| Compound | Symmetry | Theory | Result | measured |
|---|---|---|---|---|
| rubidium actinium bismuth selenide Rb3AcBi2Se6 | C2/m | r2SCAN+rVV10 shifted to the HSE06 gap | refractive index at 589 nm (perpendicular to the ab plane) 2.74; refractive index at 589 nm (along b) 3.04; refractive index at 589 nm (along a) 3.04 | - |
| sodium strontium neptunium oxide NaSr2NpO6 | P21/c | r2SCAN shifted to the HSE06 gap | refractive index at 589 nm (at 9° from c) 2.00; refractive index at 589 nm (along b) 2.01; refractive index at 589 nm (nearly perpendicular to the bc plane) 2.02 | - |
| cesium americium chloride CsAmCl6 | R-3m | r2SCAN+rVV10 shifted to the HSE06 gap | refractive index at 589 nm (across c) 2.54; refractive index at 589 nm (along c) 2.71 | - |
| ZnCu2SiTe2Se2 | C2 | r2SCAN shifted to the HSE06 gap | refractive index at 589 nm (at 7° from c) 3.33; refractive index at 589 nm (along b) 3.36; refractive index at 589 nm (nearly perpendicular to the bc plane) 3.55 | - |
| calcium vanadium tungsten oxide Ca2VWO6 | C2/m | r2SCAN+U shifted to the HSE06 gap | refractive index at 589 nm (at 37° from b) 1.50; refractive index at 589 nm (at 23° from a) 1.23; refractive index at 589 nm (at 41° from c) 1.02 | - |
| indium tin fluoride InSnF5 | Immm | r2SCAN shifted to the HSE06 gap | refractive index at 589 nm (along a) 1.65; refractive index at 589 nm (along b) 1.65; refractive index at 589 nm (along c) 1.68 | - |
| Na2Au2SeS | Amm2 | r2SCAN shifted to the HSE06 gap | refractive index at 589 nm (along a) 2.77; refractive index at 589 nm (along b) 2.23; refractive index at 589 nm (along c) 2.48 | - |
| bismuth nickel palladium oxide Bi2NiPdO6 | P21/c | r2SCAN+U shifted to the HSE06 gap | refractive index at 589 nm (nearly perpendicular to the ab plane) 3.33; refractive index at 589 nm (along b) 3.45; refractive index at 589 nm (at 6° from a) 3.71 | - |
| Cu2BiYO2S2 | P4mm | r2SCAN shifted to the HSE06 gap | refractive index at 589 nm (across c) 3.08; refractive index at 589 nm (along c) 3.00 | - |
| rubidium manganese hydride RbMnH3 | P63/mmc | r2SCAN shifted to the HSE06 gap | refractive index at 589 nm (across c) 1.90; refractive index at 589 nm (along c) 2.28 | - |
| thallium lutetium sulfide TlLuS2 | P63/mmc | r2SCAN+rVV10 shifted to the HSE06 gap | refractive index at 589 nm (across c) 2.78; refractive index at 589 nm (along c) 2.88 | - |
| UK2As2Se6 | P-1 | r2SCAN+rVV10 shifted to the HSE06 gap | refractive index at 589 nm (nearly perpendicular to the ab plane) 2.32; refractive index at 589 nm (at 57° from a) 2.75; refractive index at 589 nm (at 28° from b) 2.77 | - |
| olivine-type ZnNa2Cl4 | - | r2SCAN shifted to the HSE06 gap | refractive index at 589 nm (along a) 1.62; refractive index at 589 nm (along b) 1.62; refractive index at 589 nm (along c) 1.64 | - |
| Li3FeB2O6 | P-1 | r2SCAN+U shifted to the HSE06 gap | refractive index at 589 nm (at 38° from c) 1.65; refractive index at 589 nm (at 50° from b) 1.76; refractive index at 589 nm (at 22° from a) 1.79 | - |
| MnNb3(PO4)6 | P1 | r2SCAN+U shifted to the HSE06 gap | refractive index at 589 nm (at 55° from c) 1.80; refractive index at 589 nm (at 37° from b) 1.81; refractive index at 589 nm (at 25° from a) 1.83 | - |
| In2Te5(II) | - | r2SCAN+rVV10 shifted to the HSE06 gap | refractive index at 589 nm (at 3° from a) 3.81; refractive index at 589 nm (nearly perpendicular to the ab plane) 5.26; refractive index at 589 nm (along b) 6.09 | - |
| cesium potassium aluminum antimonide Cs6K3AlSb4 | P63/mmc | r2SCAN+rVV10 shifted to the HSE06 gap | refractive index at 589 nm (across c) 3.48; refractive index at 589 nm (along c) 2.74 | - |
| lithium chromium hafnium sulfide Li2CrHf2S6 | C2/m | r2SCAN shifted to the HSE06 gap | refractive index at 589 nm (along a) 2.48; refractive index at 589 nm (perpendicular to the ab plane) 2.40; refractive index at 589 nm (along b) 2.74 | - |
| LuOF | P21/c | r2SCAN shifted to the HSE06 gap | refractive index at 589 nm (perpendicular to the bc plane) 1.74; refractive index at 589 nm (along c) 1.80; refractive index at 589 nm (along b) 1.81 | - |
| RbErSnTe3 | P21/m | r2SCAN+rVV10 shifted to the HSE06 gap | refractive index at 589 nm (along b) 3.44; refractive index at 589 nm (at 15° from c) 2.93; refractive index at 589 nm (at 34° from a) 3.19 | - |
| barium strontium niobium oxide Ba3SrNb2O9 | P-3m1 | r2SCAN shifted to the HSE06 gap | refractive index at 589 nm (across c) 2.10; refractive index at 589 nm (along c) 2.05 | - |
| monoclinic TiBa2O4 | - | r2SCAN shifted to the HSE06 gap | refractive index at 589 nm (along c) 1.92; refractive index at 589 nm (perpendicular to the bc plane) 1.94; refractive index at 589 nm (along b) 1.96 | refractive index 1.954 (at 589 nm, greatest principal value) |
| Rb4OBr2 | I4/mmm | r2SCAN+rVV10 shifted to the HSE06 gap | refractive index at 589 nm (across c) 1.63; refractive index at 589 nm (along c) 1.71 | - |
| rubidium nickel oxide Rb8Ni3O8 | C2/m | r2SCAN+U shifted to the HSE06 gap | refractive index at 589 nm (along b) 1.62; refractive index at 589 nm (at 43° from a) 1.82; refractive index at 589 nm (at 26° from c) 1.95 | - |